First-principles data

[r2SCAN meta-GGA] Pd3TlH in Pm-3m: phonon contribution to the Helmholtz free energy (T = 50 K) = 31 meV atom⁻¹, phonon contribution to the Helmholtz free energy (T = 100 K) = 26 meV atom⁻¹, phonon contribution to the Helmholtz free energy (T = 200 K) = 4 meV atom⁻¹, phonon contribution to the Helmholtz free energy (T = 298 K) = -28 meV atom⁻¹, phonon contribution to the Helmholtz free energy (T = 600 K) = -170 meV atom⁻¹, phonon contribution to the Helmholtz free energy (T = 1000 K) = -417 meV atom⁻¹
[r2SCAN meta-GGA] KMn(CN)3 in P2_1/c: phonon contribution to the Helmholtz free energy (T = 50 K) = 93 meV atom⁻¹, phonon contribution to the Helmholtz free energy (T = 100 K) = 91 meV atom⁻¹, phonon contribution to the Helmholtz free energy (T = 200 K) = 78 meV atom⁻¹, phonon contribution to the Helmholtz free energy (T = 298 K) = 59 meV atom⁻¹, phonon contribution to the Helmholtz free energy (T = 600 K) = -36 meV atom⁻¹, phonon contribution to the Helmholtz free energy (T = 1000 K) = -213 meV atom⁻¹
[r2SCAN meta-GGA] LaOS in Cmce: phonon contribution to the Helmholtz free energy (T = 50 K) = 44 meV atom⁻¹, phonon contribution to the Helmholtz free energy (T = 100 K) = 41 meV atom⁻¹, phonon contribution to the Helmholtz free energy (T = 200 K) = 27 meV atom⁻¹, phonon contribution to the Helmholtz free energy (T = 298 K) = 3 meV atom⁻¹, phonon contribution to the Helmholtz free energy (T = 600 K) = -110 meV atom⁻¹, phonon contribution to the Helmholtz free energy (T = 1000 K) = -318 meV atom⁻¹
[r2SCAN+rVV10] rock-salt SrPo: phonon contribution to the Helmholtz free energy (T = 50 K) = 14 meV atom⁻¹, phonon contribution to the Helmholtz free energy (T = 100 K) = 4 meV atom⁻¹, phonon contribution to the Helmholtz free energy (T = 200 K) = -30 meV atom⁻¹, phonon contribution to the Helmholtz free energy (T = 298 K) = -76 meV atom⁻¹, phonon contribution to the Helmholtz free energy (T = 600 K) = -261 meV atom⁻¹, phonon contribution to the Helmholtz free energy (T = 1000 K) = -568 meV atom⁻¹
[r2SCAN meta-GGA] Ho2CoIn8 in P4/mmm: phonon contribution to the Helmholtz free energy (T = 50 K) = 19 meV atom⁻¹, phonon contribution to the Helmholtz free energy (T = 100 K) = 13 meV atom⁻¹, phonon contribution to the Helmholtz free energy (T = 200 K) = -15 meV atom⁻¹, phonon contribution to the Helmholtz free energy (T = 298 K) = -54 meV atom⁻¹, phonon contribution to the Helmholtz free energy (T = 600 K) = -219 meV atom⁻¹, phonon contribution to the Helmholtz free energy (T = 1000 K) = -497 meV atom⁻¹
[r2SCAN+rVV10] Ag2CdGeTe2Se2 in C2: phonon contribution to the Helmholtz free energy (T = 50 K) = 20 meV atom⁻¹, phonon contribution to the Helmholtz free energy (T = 100 K) = 11 meV atom⁻¹, phonon contribution to the Helmholtz free energy (T = 200 K) = -19 meV atom⁻¹, phonon contribution to the Helmholtz free energy (T = 298 K) = -61 meV atom⁻¹, phonon contribution to the Helmholtz free energy (T = 600 K) = -234 meV atom⁻¹, phonon contribution to the Helmholtz free energy (T = 1000 K) = -522 meV atom⁻¹
[r2SCAN+rVV10] AgHgSI in Pmma: phonon contribution to the Helmholtz free energy (T = 50 K) = 18 meV atom⁻¹, phonon contribution to the Helmholtz free energy (T = 100 K) = 8 meV atom⁻¹, phonon contribution to the Helmholtz free energy (T = 200 K) = -27 meV atom⁻¹, phonon contribution to the Helmholtz free energy (T = 298 K) = -73 meV atom⁻¹, phonon contribution to the Helmholtz free energy (T = 600 K) = -259 meV atom⁻¹, phonon contribution to the Helmholtz free energy (T = 1000 K) = -564 meV atom⁻¹
[r2SCAN meta-GGA] Ga7BN8 in Cm: phonon contribution to the Helmholtz free energy (T = 50 K) = 84 meV atom⁻¹, phonon contribution to the Helmholtz free energy (T = 100 K) = 83 meV atom⁻¹, phonon contribution to the Helmholtz free energy (T = 200 K) = 77 meV atom⁻¹, phonon contribution to the Helmholtz free energy (T = 298 K) = 65 meV atom⁻¹, phonon contribution to the Helmholtz free energy (T = 600 K) = -4 meV atom⁻¹, phonon contribution to the Helmholtz free energy (T = 1000 K) = -149 meV atom⁻¹
[r2SCAN meta-GGA] Y3Cu4Si4 in Immm: phonon contribution to the Helmholtz free energy (T = 50 K) = 37 meV atom⁻¹, phonon contribution to the Helmholtz free energy (T = 100 K) = 34 meV atom⁻¹, phonon contribution to the Helmholtz free energy (T = 200 K) = 18 meV atom⁻¹, phonon contribution to the Helmholtz free energy (T = 298 K) = -8 meV atom⁻¹, phonon contribution to the Helmholtz free energy (T = 600 K) = -129 meV atom⁻¹, phonon contribution to the Helmholtz free energy (T = 1000 K) = -350 meV atom⁻¹
[r2SCAN+U] SrCrAsO6 in P312: phonon contribution to the Helmholtz free energy (T = 50 K) = 73 meV atom⁻¹, phonon contribution to the Helmholtz free energy (T = 100 K) = 72 meV atom⁻¹, phonon contribution to the Helmholtz free energy (T = 200 K) = 63 meV atom⁻¹, phonon contribution to the Helmholtz free energy (T = 298 K) = 48 meV atom⁻¹, phonon contribution to the Helmholtz free energy (T = 600 K) = -34 meV atom⁻¹, phonon contribution to the Helmholtz free energy (T = 1000 K) = -196 meV atom⁻¹
[r2SCAN meta-GGA] ErMoO4F in P2_1/c: phonon contribution to the Helmholtz free energy (T = 50 K) = 67 meV atom⁻¹, phonon contribution to the Helmholtz free energy (T = 100 K) = 65 meV atom⁻¹, phonon contribution to the Helmholtz free energy (T = 200 K) = 54 meV atom⁻¹, phonon contribution to the Helmholtz free energy (T = 298 K) = 36 meV atom⁻¹, phonon contribution to the Helmholtz free energy (T = 600 K) = -57 meV atom⁻¹, phonon contribution to the Helmholtz free energy (T = 1000 K) = -235 meV atom⁻¹
[r2SCAN+rVV10] KNaTe in Pnma: phonon contribution to the Helmholtz free energy (T = 50 K) = 19 meV atom⁻¹, phonon contribution to the Helmholtz free energy (T = 100 K) = 12 meV atom⁻¹, phonon contribution to the Helmholtz free energy (T = 200 K) = -16 meV atom⁻¹, phonon contribution to the Helmholtz free energy (T = 298 K) = -55 meV atom⁻¹, phonon contribution to the Helmholtz free energy (T = 600 K) = -221 meV atom⁻¹, phonon contribution to the Helmholtz free energy (T = 1000 K) = -501 meV atom⁻¹
[r2SCAN meta-GGA] Ca3Al3N5 in P-1: phonon contribution to the Helmholtz free energy (T = 50 K) = 76 meV atom⁻¹, phonon contribution to the Helmholtz free energy (T = 100 K) = 75 meV atom⁻¹, phonon contribution to the Helmholtz free energy (T = 200 K) = 68 meV atom⁻¹, phonon contribution to the Helmholtz free energy (T = 298 K) = 54 meV atom⁻¹, phonon contribution to the Helmholtz free energy (T = 600 K) = -21 meV atom⁻¹, phonon contribution to the Helmholtz free energy (T = 1000 K) = -176 meV atom⁻¹
[r2SCAN meta-GGA] Pb3Mg3(TeO6)(PO4)2 in P321: phonon contribution to the Helmholtz free energy (T = 50 K) = 74 meV atom⁻¹, phonon contribution to the Helmholtz free energy (T = 100 K) = 71 meV atom⁻¹, phonon contribution to the Helmholtz free energy (T = 200 K) = 58 meV atom⁻¹, phonon contribution to the Helmholtz free energy (T = 298 K) = 39 meV atom⁻¹, phonon contribution to the Helmholtz free energy (T = 600 K) = -56 meV atom⁻¹, phonon contribution to the Helmholtz free energy (T = 1000 K) = -235 meV atom⁻¹
[r2SCAN meta-GGA] LiO2 in Pbca: phonon contribution to the Helmholtz free energy (T = 50 K) = 66 meV atom⁻¹, phonon contribution to the Helmholtz free energy (T = 100 K) = 64 meV atom⁻¹, phonon contribution to the Helmholtz free energy (T = 200 K) = 54 meV atom⁻¹, phonon contribution to the Helmholtz free energy (T = 298 K) = 35 meV atom⁻¹, phonon contribution to the Helmholtz free energy (T = 600 K) = -60 meV atom⁻¹, phonon contribution to the Helmholtz free energy (T = 1000 K) = -241 meV atom⁻¹
[r2SCAN meta-GGA] AuRhF6 in R-3: phonon contribution to the Helmholtz free energy (T = 50 K) = 51 meV atom⁻¹, phonon contribution to the Helmholtz free energy (T = 100 K) = 48 meV atom⁻¹, phonon contribution to the Helmholtz free energy (T = 200 K) = 35 meV atom⁻¹, phonon contribution to the Helmholtz free energy (T = 298 K) = 13 meV atom⁻¹, phonon contribution to the Helmholtz free energy (T = 600 K) = -92 meV atom⁻¹, phonon contribution to the Helmholtz free energy (T = 1000 K) = -290 meV atom⁻¹
[r2SCAN+rVV10] SmBr3 in Cmcm: phonon contribution to the Helmholtz free energy (T = 50 K) = 20 meV atom⁻¹, phonon contribution to the Helmholtz free energy (T = 100 K) = 14 meV atom⁻¹, phonon contribution to the Helmholtz free energy (T = 200 K) = -13 meV atom⁻¹, phonon contribution to the Helmholtz free energy (T = 298 K) = -52 meV atom⁻¹, phonon contribution to the Helmholtz free energy (T = 600 K) = -215 meV atom⁻¹, phonon contribution to the Helmholtz free energy (T = 1000 K) = -491 meV atom⁻¹
[r2SCAN+rVV10] BaGd2Se4 in Pnma: phonon contribution to the Helmholtz free energy (T = 50 K) = 21 meV atom⁻¹, phonon contribution to the Helmholtz free energy (T = 100 K) = 15 meV atom⁻¹, phonon contribution to the Helmholtz free energy (T = 200 K) = -11 meV atom⁻¹, phonon contribution to the Helmholtz free energy (T = 298 K) = -49 meV atom⁻¹, phonon contribution to the Helmholtz free energy (T = 600 K) = -209 meV atom⁻¹, phonon contribution to the Helmholtz free energy (T = 1000 K) = -480 meV atom⁻¹
[r2SCAN+rVV10] Ca5Al2Sb6 in Pbam: phonon contribution to the Helmholtz free energy (T = 50 K) = 27 meV atom⁻¹, phonon contribution to the Helmholtz free energy (T = 100 K) = 22 meV atom⁻¹, phonon contribution to the Helmholtz free energy (T = 200 K) = -1 meV atom⁻¹, phonon contribution to the Helmholtz free energy (T = 298 K) = -34 meV atom⁻¹, phonon contribution to the Helmholtz free energy (T = 600 K) = -181 meV atom⁻¹, phonon contribution to the Helmholtz free energy (T = 1000 K) = -434 meV atom⁻¹
[r2SCAN meta-GGA] Sc2InSe4 in Cmcm: phonon contribution to the Helmholtz free energy (T = 50 K) = 25 meV atom⁻¹, phonon contribution to the Helmholtz free energy (T = 100 K) = 19 meV atom⁻¹, phonon contribution to the Helmholtz free energy (T = 200 K) = -5 meV atom⁻¹, phonon contribution to the Helmholtz free energy (T = 298 K) = -41 meV atom⁻¹, phonon contribution to the Helmholtz free energy (T = 600 K) = -193 meV atom⁻¹, phonon contribution to the Helmholtz free energy (T = 1000 K) = -455 meV atom⁻¹
[r2SCAN meta-GGA] PdBi in P6_3/mmc: phonon contribution to the Helmholtz free energy (T = 50 K) = 16 meV atom⁻¹, phonon contribution to the Helmholtz free energy (T = 100 K) = 7 meV atom⁻¹, phonon contribution to the Helmholtz free energy (T = 200 K) = -24 meV atom⁻¹, phonon contribution to the Helmholtz free energy (T = 298 K) = -68 meV atom⁻¹, phonon contribution to the Helmholtz free energy (T = 600 K) = -246 meV atom⁻¹, phonon contribution to the Helmholtz free energy (T = 1000 K) = -543 meV atom⁻¹
[r2SCAN meta-GGA] TiAsTe in Immm: phonon contribution to the Helmholtz free energy (T = 50 K) = 32 meV atom⁻¹, phonon contribution to the Helmholtz free energy (T = 100 K) = 29 meV atom⁻¹, phonon contribution to the Helmholtz free energy (T = 200 K) = 12 meV atom⁻¹, phonon contribution to the Helmholtz free energy (T = 298 K) = -16 meV atom⁻¹, phonon contribution to the Helmholtz free energy (T = 600 K) = -145 meV atom⁻¹, phonon contribution to the Helmholtz free energy (T = 1000 K) = -375 meV atom⁻¹
[r2SCAN meta-GGA] Hf2ZrNi4As4 in Pm: phonon contribution to the Helmholtz free energy (T = 50 K) = 32 meV atom⁻¹, phonon contribution to the Helmholtz free energy (T = 100 K) = 28 meV atom⁻¹, phonon contribution to the Helmholtz free energy (T = 200 K) = 11 meV atom⁻¹, phonon contribution to the Helmholtz free energy (T = 298 K) = -18 meV atom⁻¹, phonon contribution to the Helmholtz free energy (T = 600 K) = -148 meV atom⁻¹, phonon contribution to the Helmholtz free energy (T = 1000 K) = -380 meV atom⁻¹
[r2SCAN meta-GGA] CuSeO3·2H2O in P2_12_12_1: phonon contribution to the Helmholtz free energy (T = 50 K) = 157 meV atom⁻¹, phonon contribution to the Helmholtz free energy (T = 100 K) = 155 meV atom⁻¹, phonon contribution to the Helmholtz free energy (T = 200 K) = 147 meV atom⁻¹, phonon contribution to the Helmholtz free energy (T = 298 K) = 134 meV atom⁻¹, phonon contribution to the Helmholtz free energy (T = 600 K) = 66 meV atom⁻¹, phonon contribution to the Helmholtz free energy (T = 1000 K) = -70 meV atom⁻¹
[r2SCAN+rVV10] Cs2Au2TiTe4 in C222: phonon contribution to the Helmholtz free energy (T = 50 K) = 16 meV atom⁻¹, phonon contribution to the Helmholtz free energy (T = 100 K) = 6 meV atom⁻¹, phonon contribution to the Helmholtz free energy (T = 200 K) = -28 meV atom⁻¹, phonon contribution to the Helmholtz free energy (T = 298 K) = -73 meV atom⁻¹, phonon contribution to the Helmholtz free energy (T = 600 K) = -258 meV atom⁻¹, phonon contribution to the Helmholtz free energy (T = 1000 K) = -563 meV atom⁻¹
[r2SCAN+U] K4CoO4 in P4_2/nmc: phonon contribution to the Helmholtz free energy (T = 50 K) = 44 meV atom⁻¹, phonon contribution to the Helmholtz free energy (T = 100 K) = 41 meV atom⁻¹, phonon contribution to the Helmholtz free energy (T = 200 K) = 25 meV atom⁻¹, phonon contribution to the Helmholtz free energy (T = 298 K) = -1 meV atom⁻¹, phonon contribution to the Helmholtz free energy (T = 600 K) = -119 meV atom⁻¹, phonon contribution to the Helmholtz free energy (T = 1000 K) = -334 meV atom⁻¹
[r2SCAN+U] BaFeRhO6 in P312: phonon contribution to the Helmholtz free energy (T = 50 K) = 65 meV atom⁻¹, phonon contribution to the Helmholtz free energy (T = 100 K) = 63 meV atom⁻¹, phonon contribution to the Helmholtz free energy (T = 200 K) = 53 meV atom⁻¹, phonon contribution to the Helmholtz free energy (T = 298 K) = 36 meV atom⁻¹, phonon contribution to the Helmholtz free energy (T = 600 K) = -54 meV atom⁻¹, phonon contribution to the Helmholtz free energy (T = 1000 K) = -228 meV atom⁻¹
[r2SCAN meta-GGA] AlIrF6 in R-3: phonon contribution to the Helmholtz free energy (T = 50 K) = 66 meV atom⁻¹, phonon contribution to the Helmholtz free energy (T = 100 K) = 64 meV atom⁻¹, phonon contribution to the Helmholtz free energy (T = 200 K) = 56 meV atom⁻¹, phonon contribution to the Helmholtz free energy (T = 298 K) = 40 meV atom⁻¹, phonon contribution to the Helmholtz free energy (T = 600 K) = -45 meV atom⁻¹, phonon contribution to the Helmholtz free energy (T = 1000 K) = -214 meV atom⁻¹
[r2SCAN meta-GGA] BaBi2Mo4O16 in C2/c: phonon contribution to the Helmholtz free energy (T = 50 K) = 65 meV atom⁻¹, phonon contribution to the Helmholtz free energy (T = 100 K) = 62 meV atom⁻¹, phonon contribution to the Helmholtz free energy (T = 200 K) = 49 meV atom⁻¹, phonon contribution to the Helmholtz free energy (T = 298 K) = 28 meV atom⁻¹, phonon contribution to the Helmholtz free energy (T = 600 K) = -73 meV atom⁻¹, phonon contribution to the Helmholtz free energy (T = 1000 K) = -262 meV atom⁻¹
[r2SCAN meta-GGA] AgPd2S3 in P-3m1: phonon contribution to the Helmholtz free energy (T = 50 K) = 36 meV atom⁻¹, phonon contribution to the Helmholtz free energy (T = 100 K) = 32 meV atom⁻¹, phonon contribution to the Helmholtz free energy (T = 200 K) = 14 meV atom⁻¹, phonon contribution to the Helmholtz free energy (T = 298 K) = -14 meV atom⁻¹, phonon contribution to the Helmholtz free energy (T = 600 K) = -141 meV atom⁻¹, phonon contribution to the Helmholtz free energy (T = 1000 K) = -370 meV atom⁻¹
[r2SCAN meta-GGA] CuF3 in R-3c: phonon contribution to the Helmholtz free energy (T = 50 K) = 58 meV atom⁻¹, phonon contribution to the Helmholtz free energy (T = 100 K) = 57 meV atom⁻¹, phonon contribution to the Helmholtz free energy (T = 200 K) = 48 meV atom⁻¹, phonon contribution to the Helmholtz free energy (T = 298 K) = 30 meV atom⁻¹, phonon contribution to the Helmholtz free energy (T = 600 K) = -60 meV atom⁻¹, phonon contribution to the Helmholtz free energy (T = 1000 K) = -237 meV atom⁻¹
[r2SCAN+rVV10] Cs6AlSb3 in P2_1/m: phonon contribution to the Helmholtz free energy (T = 50 K) = 12 meV atom⁻¹, phonon contribution to the Helmholtz free energy (T = 100 K) = 0.0 meV atom⁻¹, phonon contribution to the Helmholtz free energy (T = 200 K) = -39 meV atom⁻¹, phonon contribution to the Helmholtz free energy (T = 298 K) = -89 meV atom⁻¹, phonon contribution to the Helmholtz free energy (T = 600 K) = -290 meV atom⁻¹, phonon contribution to the Helmholtz free energy (T = 1000 K) = -615 meV atom⁻¹